DFT results

## Σ55 (9-52)[11-2] symmetric tilt grain boundary in bcc Nb
LAK + Landauer transport results
remark: the same calculation in r2SCAN missed its lab check
Sharvin-corrected specific resistance: 0.675 fΩ m²
average electron reflection coefficient: 55.7 %
area-normalized Landauer conductance: 0.8249 ×10¹⁵ S/m²